Simulation summary

PBEsol on rescaled r²SCAN geometries run on cubic CoSi (cobalt monosilicide) (space group P2_13), freestanding (100) thin film (t = 0.66 nm), 12 atomic layers, Co/Si termination on both surfaces, each cut 0.87 Å above the next Co/Si layer, ordered Cl adlayer on the top surface at 5.2 atoms/nm², T = 300 K, transport along the lower-conductance in-plane <100> direction (remark: not checked against measurements; a lower magnetic state may have been missed; functionals differ widely on its moments) finished: conductance per unit width in the ballistic limit = 2.81 G₀/nm, Sharvin conductance per unit area = 0.331 ×10¹⁵ S/m², per-area ballistic conductance ratio (G/A)/(G/A)_bulk = 4.37, CRTA conductivity divided by the bulk value at identical τ = 3.02, relative contribution of the majority spin channel to the total ballistic conductance = 48 %, ballistic conductance normalized to the clean-film value in the same crystallographic direction = 0.817
LAK on r²SCAN geometries run on non-crystalline In-Zn oxide of metal composition In:Zn = 1:3, Zn atom (bonded to 4 O; 2.12 Å from the defect) at an O vacancy (charge 0; the missing O was bonded to 4 Zn; nearest metals Zn at 1.6 Å, Zn at 1.8 Å, Zn at 1.9 Å, Zn at 2.1 Å and Zn at 3.5 Å) (remark: such values missed their lab check; a learned potential made the glass) finished: C_Q (e²qQ/h) of ⁶⁷Zn = 19.6 MHz
r²SCAN ΔSCF on r²SCAN+rVV10 geometries run on fluorinated monoclinic HfO2(-111), with 18.3 F per nm², surface F atom (bonded to Hf; 0.5 Å below the adsorbate-free surface's top heavy atom) beside intact adsorbed HF, coverage 0.76 per nm² (remark: its lab check passed, but had no case like this; the surface is metastable, as it has a lower form; a bond of the surface opens) finished: EB(F 1s) (adsorbate-free surface E_vac = 0, calibrated to one experimental line) = 691.19 eV
r²SCAN + T-matrix run on zinc-blende gallium arsenide (space group F-43m), Na_Ga, charge state -2 (remark: not checked against measurements; the defect's scattering is probably a little low; a charged defect's resonance can depend on the cell's size) finished: lowest resonance frequency of phonon scattering from scattering phase shifts, sharp and broad resonances alike = 1.5 THz
r²SCAN run on amorphous indium gallium zinc oxide with an atomic ratio of In:Ga:Zn = 2:3:1, Ga atom (with a share of the trapped electrons; neighbours O at 1.90, 1.93 and 1.95 Å; nearest metal In at 2.60 Å; 1.97 Å from the defect) at an O vacancy holding one H (charge -1; as H on metal; the missing O was bonded to 1 In, 2 Ga and 1 Zn; nearest metals In at 1.6 Å, Ga at 2.0 Å, Ga at 2.1 Å, Zn at 2.7 Å and Ga at 3.5 Å) (remark: a learned potential made the glass; it may ionize in a larger cell; metals trap two of the electrons, and in HSE06 such forms are almost never as stable as charge +1) finished: excess s-electron population in the atomic sphere over that of the same atom in the absence of the defect = 0.13
r²SCAN on HSE06 geometries run on cubic yttrium oxide, Al_Y–Al_Y complex, charge +1, spin 1/2, on the Y site with 6 O at a mean 2.28 Å and the Y site with 6 O at a mean 2.28 Å, about C1 symmetry, nucleus: O with 1 Al at 1.97 Å and 2 Y at 2.50 to 2.52 Å, with the most spin (remark: a lower, rearranged state exists; in a test radical the isotropic part was over 25% off the all-electron value) finished: Fermi contact hyperfine coupling a_iso of ¹⁷O = -93.3 MHz, uniaxial hyperfine constant b of the oxygen-17 nucleus (A∥ = a + 2b) = -115 MHz
scalar-relativistic r²SCAN run on isolated neutral Os–Ir diatomic system, lowest electronic state identified finished: highest occupied molecular orbital energy at a separation of 1 Å = -5.42 eV, highest occupied molecular orbital energy at a separation of 1.1 Å = -4.60 eV, highest occupied molecular orbital energy at a separation of 1.2 Å = -4.24 eV, highest occupied molecular orbital energy at a separation of 1.3 Å = -3.39 eV, highest occupied molecular orbital energy at a separation of 1.4 Å = -3.54 eV, highest occupied molecular orbital energy at a separation of 1.5 Å = -3.68 eV
r²SCAN-D4//ωB97X-D3(BJ) run on gas-phase ligand-exchange reaction WOF4 + BCl3 → WOClF3 + BCl2F (remark: not checked against measurements) finished: singlet TS enthalpy at 298 K with respect to the isolated reactants (step 2 of 2) = 15.2 kJ/mol
rev-vdW-DF2 run on bare Al(111), ordered monolayer of the amine C18H39N (R-NH2 → RNH2*, R = octadecyl) (remark: this kind of calculation missed its lab check) finished: optimal packing density among 3.63, 4.15 and 4.84 (lowest energy per molecule) = 3.63 molecules/nm²
r²SCAN run on alpha-germanium, Bi_Ge–F_i complex, at the measured lattice, charge 0, C3v symmetry, atom: the defect's F, with 1 Ge as neighbours (remark: the cell may be too small; may depend on the cell's size and k-points) finished: Einstein frequency along the stiffest axis (all other atoms fixed) = 344 1/cm, single-atom vibrational frequency along the axis of intermediate stiffness with all other atoms frozen = 233 1/cm, Einstein wavenumber along the softest principal axis (all other atoms fixed) = 233 1/cm
r²SCAN run on HfSiO4 (space group I41/amd), Si on Hf's site next to a vacancy of O, charge -1, C1 symmetry finished: average distance between the defect Si atom and 3 neighboring O atoms = 1.746 Å, total magnetic moment (spin contribution) = 1 Bohr magnetons
HISS run on oxygen-vacancy–nitrogen complex near the interface of an amorphous SiO2 film on amorphous InGaZnO4, at a depth of 5.6 Å in amorphous SiO2 from interface 1 (remark: one site in one model; a metastable level in HSE06; the same calculation in HSE06 missed its lab check) finished: (+2/+1) charge transition level above the VBM of amorphous InGaZnO4 = 2.25 eV, (+1/0) charge transition level above the VBM of amorphous InGaZnO4 = 1.29 eV
RPBE//rev-vdW-DF2 run on atomic O on O-precovered Mo(321) (13.2 O/nm²), cell cross-section 1.67 nm^2 (remark: the same calculation in rev-vdW-DF2 missed its lab check on clean surfaces; the layer rearranges into a lower form than its reference; the clean surface's cell may differ in width) finished: change in adsorption energy relative to the clean surface (positive = weaker binding) = 0.01 eV
r²SCAN run on zinc-blende aluminum arsenide (space group F-43m), P_i, charge state -1 finished: P self-force constant along the softest principal axis = 7.1 eV/Å², on-site IFC of P (intermediate axis) = 7.6 eV/Å², largest eigenvalue of the on-site force-constant matrix of P = 19.1 eV/Å²
r²SCAN on HSE06 geometries run on 2H-aluminum nitride, Hf_Al–O_N complex, charge -1, spin 1/2, about Cs symmetry, nucleus: O with 3 Al at 1.78 to 1.94 Å and 1 Hf at 2.08 Å, part of the defect, 2.08 Å from the atom with the most spin finished: ¹⁷O NQCC = 2.56 MHz, ∫(ρ↑ − ρ↓) dV over the atom's Voronoi cell = 0.018 electrons
LAK ΔSCF on r²SCAN geometries run on non-crystalline In-Ga oxide of metal composition In:Ga = 1:5, quenched, defect-free, sample ID 4 (remark: such values missed their lab check; a learned potential made the glass) finished: change in the site-averaged binding-energy spacing ΔEB(O 1s − In 3d) on going from crystalline In2O3 to the sample = 0.27 eV, Δ(ΔBE) vs. crystalline β-Ga2O3 (mean O 1s BE minus mean Ga 2p BE) = -0.15 eV
r²SCAN run on amorphous indium gallium zinc oxide with an atomic ratio of In:Ga:Zn = 2:1:2, In atom (with a share of the trapped electrons; neighbours O at 2.17, 2.20 and 2.42 Å; nearest metal Ga at 3.08 Å; 2.93 Å from the defect) at interstitial H (charge -1; as a hydroxyl; nearest metals In at 2.6 Å, In at 2.6 Å, Zn at 2.8 Å, In at 2.9 Å and Zn at 3.1 Å) (remark: not checked against measurements; a learned potential made the glass; it may ionize in a larger cell; metals trap two of the electrons, and in HSE06 such forms are almost never as stable as charge +1; without the cell's charged background, about 0.2 eV higher per unit of positive charge; with the core hole its sign may differ) finished: In 1s BE shift (initial state only) vs. mean In BE of the defect-free film = 0.09 eV, ΔEB(In 1s, initial state) with respect to the same site in the defect-free cell = -0.07 eV
HISS run on Si dangling bond backed by two C and one O near the interface of SiO2 on the (001) face of 3C-SiC, 0.8 Å into the 3C-SiC from interface 1 (remark: one site in one model; the same calculation in HSE06 failed its lab check) finished: transition level above valence band of 3C-SiC (+1/0) = 2.00 eV
r²SCAN run on S diffusion along the Σ9 (114)[1-10] STGB in fcc Cu (remark: this method missed its lab check) finished: energy difference between substitutional S and the most stable state of S there = 0.00 eV, relative stability of the S_Cu–V_Cu pair (energy above the most stable S state there) = 0.49 eV, excess energy of interstitial or interstitialcy S over the most favorable S state there = 0.87 eV
RPBE run on a single V adatom on Au(100) (remark: the same calculation in r2SCAN+rVV10 missed its lab check on metal adatoms) finished: energy of adsorption from the free atom (negative for stable adsorption) = -3.279 eV
optB88-vdW//rev-vdW-DF2 run on N2H4* → 2 NH2* on O-precovered Ru(0001) (5.9 O/nm²), cell cross-section 1.02 nm^2 (remark: not checked against measurements) finished: energy change of the surface reaction, each species adsorbed on its own = -1.03 eV
r²SCAN on r²SCAN+rVV10 geometries run on glassy GeS2, one NH3 molecule, at one cell's bottleneck, in a ring of 11 Ge and 11 S atoms, centred 2.4 Å from the nearest atom of the undisturbed glass, closest contact H to S 2.24 Å (remark: not checked against measurements; a learned potential made the glass; the barrier is only a lower bound for its path; a lower path may be missing) finished: activation energy of permeability (peak of the lowest-barrier path across the glass, gas-phase reference) = 0.61 eV, energy barrier for diffusion along the easiest path through the glass (highest point minus lowest-energy site) = 2.35 eV
HISS run on SiO2 on Si0.5Ge0.5(001) strained to Si, Si dangling bond (backed by two Si and one Ge, a model of the Pb1 centre) near the interface, 1.0 Å into the Si0.5Ge0.5 from interface 1, total charge -1, reaction: Si-H + H in a bond of the channel → bare Si + H2 (remark: one path at one site in one model; the bonds that change differ from those named; the products have a lower arrangement; the same calculation in HSE06 missed its lab check) finished: backward barrier = 1.26 eV, reaction energy ΔEr (EFS − EIS) = 0.19 eV
PBEsol + Kubo-Greenwood run on Al3Sc (space group Pm-3m), randomly placed Ni atoms on Al sites, 2.9 per 100 lattice sites, or 4% of the Al sites, atoms at rest, averaged over directions finished: residual electrical resistivity = 25.9 μΩ cm, residual resistivity per unit defect concentration = 9.0 μΩ cm per % of sites
r²SCAN run on amorphous InGaZnO4 cooled from the melt at 3 K/ps, O atom (bonded to 1 In, 1 Ga and 2 Zn; 2.45 Å from the defect) at interstitial H (charge +1; as a hydroxyl; nearest metals In at 2.6 Å, In at 2.6 Å, In at 2.6 Å, Zn at 2.7 Å and Zn at 3.0 Å) (remark: such values missed their lab check; a learned potential made the glass) finished: ¹⁷O quadrupolar coupling constant C_Q = 4.45 MHz, electric field gradient asymmetry parameter = 0.35
RPBE//rev-vdW-DF2 run on adsorbed SiHI2 on the silicon-terminated (110) surface of Mo3Si already bearing 3.7 N(CH3)2 per square nanometer, cell cross-section 1.35 nm^2 (remark: the same calculation in rev-vdW-DF2 missed its lab check on clean surfaces; the layer rearranges into a higher form than its reference, and a lower one may exist; the search may have missed a lower arrangement of the layer) finished: ΔEf (vs. HI(g), SiH4(g), H2(g)) = -0.87 eV
r²SCAN run on extra magnesium atom in amorphous SiOₓ where x = 1.75, charge state +1, averaged over the lowest-energy site in each cell (remark: the glass is a bond-switching model) finished: M_tot = 1 Bohr magnetons
HSE run on oxygen interstitial close to the amorphous Al2O3/amorphous In3GaZn2O8 interface, 2.6 Å deep in a-In3GaZn2O8 from interface 2, 1 O + 1 Zn bonded in charge state +1, 1 Ga + 1 In + 1 Zn bonded in charge state -2 (remark: one site in one model; this method missed its lab check) finished: A_iso(17O) of the atom with the highest spin population, q = +1 = -56.3 MHz
HSE06+D3(BJ)//r²SCAN+rVV10 run on 2-atom Ni cluster on the bare InP(110) surface, lowest-energy isomer located, incl. any surface reaction (remark: the same calculation in r2SCAN+rVV10 missed its lab check; an atom lies within the surface; includes the cost of raising sunken adatoms to the surface; it reacts with the surface, and a lower structure may well be missing) finished: energy gain per atom on clustering of isolated adatoms (positive if clustering is favourable) = 0.30 eV
r²SCAN molecular dynamics run on bare (100) face of Ag, recoil ejection of Ag from the surface, outward kick perpendicular to the surface on the top-layer Ag that is the highest atom, 8 Ag-Ag surface bonds, 1.33 nm² supercell at 0 K (remark: this method missed its lab check on differences between elements' cohesive energies) finished: energy threshold for recoil-induced ejection (E_thr) = 3.68 eV, Eth(recoil)/E_removal(frozen atoms) = 1.09
HSE06 (partly with r²SCAN force constants) + T-matrix and Boltzmann transport run on wurtzite zinc oxide, Mn_Zn, defect conc. 1E20/cm³, zero charge, 5 unpaired e⁻ (remark: the same calculation in r2SCAN missed its lab check; leaves out scattering by the defect's spin or reorientation) finished: κL (⊥ c, 300 K) = 52.1 W m-1 K-1, lattice thermal conductivity along the c axis at 300 K = 53.6 W m-1 K-1
r²SCAN+rVV10 run on glassy SnO2, reaction Sn-O + H2O → Sn-OH + H-O of one molecule with one Sn-O bond, after reaction at a single typical 2.04 Å bond, target Sn originally 7-fold coordinated by O, leaving O 3-fold by Sn at 109° and 133° to the bond (remark: a learned potential made the glass; other bonds change too) finished: Bader charge on the attacked Sn atom = 2.56 e, Bader charge q(O) of the leaving atom = -1.25 e, AIM charge on the oxygen atom from the reactant molecule = -1.30 e, Bader charge on the transferred H atom = 0.60 e